Simulation summary

Ge4NbNi4W3 [Pm] by r²SCAN -> average distance from Ni to its 4 nearest neighbors 2.326 angstrom
Co6LiNi2Zr6 [Immm] by r²SCAN -> average distance from Ni to its 4 nearest neighbors 2.453 angstrom